Simulation summary

Pb₃SnCs₄Br₁₂ (space group Im3̄m, No. 229)
functional: r²SCAN
m_h* (harmonic average over directions): 0.147 m0